pristine Ru(0001), reaction Ru(tmm)(CO)3 → Ru(tmm)(CO)2* + CO* (Ru(tmm)(CO)3 = tricarbonyl(trimethylenemethane)ruthenium) at a full inhibitor layer of phenol (bound by phenol → C6H5O* + ½ H2; 2.5 per nm²), less one molecule per cell,, 1.57 nm² supercell, gas pressure 10 Pa
functional: transition-state theory on optB88-vdW//r²SCAN+rVV10
remark: not checked against measurements; with estimated vibrations
Arrhenius activation energy of the surface reaction starting from the adsorbed state at 250 °C: 0.32 eV
decadic logarithm of the rate coefficient in s⁻¹ for reaction out of the adsorbed state at 250 °C: 10.0
log10(k_−1/s⁻¹) for the reverse step at 250 °C: 11.5
log10 of the forward turnover frequency in s⁻¹ at 250 °C, neglecting the reverse reaction: 4.2

pristine Mo(110), reaction InCp → In* + C5H5* (InCp = (cyclopentadienyl)indium) at a full inhibitor layer of (dimethylamino)trimethylsilane (bound by SiMe3(NMe2) → SiC5H14N* + ½ H2; 2.0 per nm²), less one molecule per cell,, 1.54 nm² supercell, gas pressure 10 Pa
functional: transition-state theory on optB88-vdW//r²SCAN+rVV10
remark: not checked against measurements; with estimated vibrations
Arrhenius activation energy of the surface reaction starting from the adsorbed state at 250 °C: 0.22 eV
decadic logarithm of the rate coefficient in s⁻¹ for reaction out of the adsorbed state at 250 °C: 11.0
log10(k_−1/s⁻¹) for the reverse step at 250 °C: 6.7
log10 of the reactive uptake coefficient at 250 °C: 0.0

pristine (100) surface of TiN, reaction Mo(CO)6 → Mo(CO)5* + CO* at a full inhibitor layer of 1,3-dimethylimidazol-2-ylidene (bound by IMe → C5H7N2* + ½ H2; 3.4 per nm²), less one molecule per cell,, 1.78 nm² supercell, gas pressure 10 Pa
functional: transition-state theory on optB88-vdW//r²SCAN+rVV10
remark: not checked against measurements; from a constrained structure, not a true saddle; with estimated vibrations
Arrhenius activation energy of the surface reaction starting from the adsorbed state at 250 °C: 0.90 eV
decadic logarithm of the rate coefficient in s⁻¹ for reaction out of the adsorbed state at 250 °C: 4.4
log10(k_−1/s⁻¹) for the reverse step at 250 °C: 6.7
log10 of the forward turnover frequency in s⁻¹ at 250 °C, neglecting the reverse reaction: 0.2

a-SiO₂ (4.1 OH/nm²), reaction [C8H17O3P]H* + HfCl4 → [C8H17O3P]HfCl3* + HCl at a full inhibitor layer of octylphosphonic acid (bound by OctPO3H2 + OH* → PC8H18O3* + H2O; 4.1 per nm²), less one molecule per cell,, 1.45 nm² supercell, gas pressure 10 Pa
functional: transition-state theory on optB88-vdW//r²SCAN+rVV10
remark: not checked against measurements; a higher saddle may lie on the way; from a constrained structure, not a true saddle; one patch of a glass that a learned potential made; the products lie above the transition state; the reference layer relaxed to a lower form; the slab has a lower form; with estimated vibrations
Arrhenius activation energy of the surface reaction starting from the adsorbed state at 250 °C: 0.34 eV
decadic logarithm of the rate coefficient in s⁻¹ for reaction out of the adsorbed state at 250 °C: 9.0
log10 of the reactive uptake coefficient at 250 °C: -1.3

amorphous MoO3 with 4.1 OH per nm² (a model of molybdenum's native oxide), carrying the product of MoOCl4 → MoOCl3* + Cl*, reaction MoOCl3* + H2 → MoHOCl2* + HCl, 1.46 nm² cell, gas at 10 Pa
functional: transition-state theory on optB88-vdW//r²SCAN+rVV10
remark: not checked against measurements; a higher saddle may lie on the way; a lower path may exist; one patch of a glass that a learned potential made; the precursor's own reaction is doubtful
Arrhenius activation energy of the surface reaction starting from the adsorbed state at 250 °C: 1.42 eV
decadic logarithm of the rate coefficient in s⁻¹ for reaction out of the adsorbed state at 250 °C: -5.0
log10(k_−1/s⁻¹) for the reverse step at 250 °C: 9.4
log10 of the reactive uptake coefficient at 250 °C: -16.8

Cl-covered m-HfO₂(-111) (terminal: 2.3 nm⁻², bridging: 6.9 nm⁻²), reaction Mo(PhEt)2 → Mo(PhEt)* + PhEt (Mo(PhEt)2 = bis(ethylbenzene)molybdenum), 1.31 nm² supercell, gas pressure 10 Pa
functional: transition-state theory on HSE06-D3(BJ)//r²SCAN+rVV10
remark: r2SCAN+rVV10 missed its lab check on sticking probabilities; a lower path may exist; a spin crossing wasn't calculated; an electron probably moves on adsorption; includes the strain of a crowded layer; its electronic state is in doubt; the saddle may be that of another motion
Arrhenius activation energy of the surface reaction starting from the adsorbed state at 250 °C: 1.55 eV
decadic logarithm of the rate coefficient in s⁻¹ for reaction out of the adsorbed state at 250 °C: -1.5

pristine W(110), reaction HfCl4 → HfCl3* + Cl* at a full inhibitor layer of (3-aminopropyl)triethoxysilane (bound by APTES → SiC7H18NO2* + C2H5O*; 1.3 per nm²), 1.48 nm² supercell, gas pressure 10 Pa
functional: transition-state theory on r²SCAN+rVV10
remark: not checked against measurements; from a constrained structure, not a true saddle; the inhibitors move aside, over an unknown barrier; the reference layer relaxed to a lower form; the top may be a constrained point on the way into the layer; with estimated vibrations
Arrhenius activation energy of the surface reaction starting from the adsorbed state at 250 °C: 0.35 eV
base-10 logarithm of the Arrhenius A factor for reaction from the adsorbed precursor state in s⁻¹ at 250 °C: 11.6
decadic logarithm of the rate coefficient in s⁻¹ for reaction out of the adsorbed state at 250 °C: 8.2
log10(k_−1/s⁻¹) for the reverse step at 250 °C: -1.4
log10 of the forward turnover frequency in s⁻¹ at 250 °C, neglecting the reverse reaction: -0.4

Co native oxide surface model: wurtzite CoO(0001), 5.7 OH/nm², all bridging, reaction [C6H6N]* + MoO2Cl2 → Cl* + [C6H6N]MoO2Cl at a full inhibitor layer of aniline (bound by aniline + OH* → C6H6N* + H2O; 3.6 per nm²), less one molecule per cell,, 1.40 nm² supercell, gas pressure 10 Pa
functional: transition-state theory on r²SCAN+rVV10
remark: not checked against measurements; an unconfirmed saddle; with estimated vibrations
Arrhenius activation energy of the surface reaction starting from the adsorbed state at 400 °C: 0.53 eV
base-10 logarithm of the Arrhenius A factor for reaction from the adsorbed precursor state in s⁻¹ at 400 °C: 13.2
decadic logarithm of the rate coefficient in s⁻¹ for reaction out of the adsorbed state at 400 °C: 9.3
log10(k_−1/s⁻¹) for the reverse step at 400 °C: 9.8
log10 of the reactive uptake coefficient at 400 °C: 0.0

pristine Cu(111), reaction HfCl4 → HfCl3* + Cl* at a full inhibitor layer of pinacolborane (bound by HBpin → BC6H12O2* + ½ H2; 2.7 per nm²), less one molecule per cell,, 1.48 nm² supercell, gas pressure 10 Pa
functional: transition-state theory on rev-vdW-DF2//r²SCAN+rVV10
remark: not checked against measurements; an unconfirmed saddle; the inhibitors move aside, over an unknown barrier; with estimated vibrations
Arrhenius activation energy of the surface reaction starting from the adsorbed state at 250 °C: 0.28 eV
decadic logarithm of the rate coefficient in s⁻¹ for reaction out of the adsorbed state at 250 °C: 10.4
log10(k_−1/s⁻¹) for the reverse step at 250 °C: 7.3
log10 of the forward turnover frequency in s⁻¹ at 250 °C, neglecting the reverse reaction: 4.1

β-Si3N4(0001) with 6.0 OH and 6.0 NH per nm², carrying the product of O-H* + Mo(NtBu)2(NMe2)2 → O-Mo(NtBu)2(NMe2)* + HNMe2, reaction Mo(NtBu)2(NMe2)* + H2 → MoH(NtBu)2* + HNMe2, 1.50 nm² supercell, gas pressure 10 Pa
functional: transition-state theory on optB88-vdW//r²SCAN+rVV10
remark: not checked against measurements; the adsorbed and transition states count from slightly different forms of the surface; the precursor's own reaction is doubtful; the reference surface relaxed to a lower form; the slab has a lower form
Arrhenius activation energy of the surface reaction starting from the adsorbed state at 250 °C: 1.53 eV
decadic logarithm of the rate coefficient in s⁻¹ for reaction out of the adsorbed state at 250 °C: -4.3